DFT results

## Ba2MgP2 [No. 36]
DFT-PBEsol results
remark: doubtful
direction-averaged optical dielectric constant: 8.986
n_avg (long-wavelength limit, mean over directions): 2.998

## Sn3Si5Ge8 [R3m]
PET-OMAD-S (machine-learned potential) results
Voigt–Reuss–Hill shear modulus: 31.43 GPa
Young's modulus (Voigt–Reuss–Hill average): 80.84 GPa
C11: 109.4 GPa
C12: 41.10 GPa
C13: 35.90 GPa
C33: 122.8 GPa

## PtGaF6 [C2/m]
rVV10 results
remark: doubtful: the average over energy may be far from the value at the Fermi level itself, and can even change the other way
density of electronic states g(E) within roughly 0.2 eV on either side of the Fermi level: 0.671 states/eV per atom

## Al2AsP [No. 122]
DFT-r2SCAN results
D_calc: 3.068 g/cc
mean nearest-neighbour distance: 2.395 angstrom
cell parameter a: 5.574 angstrom
c-axis length: 11.14 angstrom
avg. NN distance at the Al site (4 neighbors): 2.413 angstrom

## C4La4O3S [No. 8]
DFT-PBEsol results
E_f: -1.60 eV/atom

## Al2CuNaSe4 [No. 82]
DFT-r2SCAN results
remark: without LO-TO splitting
top zone-centre optical mode: 365 cm^-1

## Cu2GeSe4Zn [No. 82]
PET-OMat-S (machine-learned potential) results
lowest optical-branch frequency at the BZ center (negative for an imaginary mode): 60.31 cm^-1
mean κ_lat (T = 300 K): 4.894 W m⁻¹ K⁻¹
basal-plane (⊥ c) lattice thermal conductivity at T = 300 K: 4.740 W m⁻¹ K⁻¹
c-axis κ_lat at 300 K: 5.201 W m⁻¹ K⁻¹
lattice thermal conductivity (κ_xx + κ_yy + κ_zz)/3 at 300 K with one isotope per element: 4.952 W m⁻¹ K⁻¹
observed: Cu2GeSe4Zn (phase not stated): thermal conductivity = 3.21 W/(m K) (300 K)

## Br2Cl4HfK2 [No. 87]
TM results
remark: doubtful
hole conductivity effective mass (directional harmonic mean): 1.937 m0

## LaMn2Ga2 [I4/mmm]
DFT-HSE06 results
remark: not the ground state
density of electronic states g(E) within roughly 0.2 eV on either side of the Fermi level: 0.511 states/eV per atom
near-E_F spin polarization: -17.77 %
Voigt–Reuss–Hill shear modulus: 44.93 GPa
Young's modulus (Voigt–Reuss–Hill average): 110.0 GPa
C11: 120.8 GPa
C12: 31.53 GPa

## ClN3Sn [No. 11]
WC results
electron effective mass: 0.65 m0

## HgKLiS2 [No. 119]
DFT-PBEsol results
remark: doubtful
direction-averaged optical dielectric constant: 5.773
n_avg (long-wavelength limit, mean over directions): 2.403

## CoGe2 [Cmce], +1.5% biaxial strain in the (001) plane, other dimensions held
WC results
density of electronic states g(E) within roughly 0.4 eV on either side of the Fermi level: 0.490 states/eV per atom

## C5GeSi4 [No. 160]
DFT (LDA) results
hole conductivity effective mass (directional harmonic mean): 0.527 m0

## AgF2H [No. 194], [1-100]–[0001] shear strain: +1.5%
RS-DDH results
calculated energy gap: 6.16 eV

## NiPd [No. 166]
DFT-PBEsol results
density of electronic states g(E) within roughly 0.4 eV on either side of the Fermi level: 1.467 states/eV per atom
near-E_F spin polarization: -60.39 %
maximum site-projected spin moment: 0.843 μB

## NaIrSe2 [R3m]
DFT-HSE06 results
calculated energy gap: 1.64 eV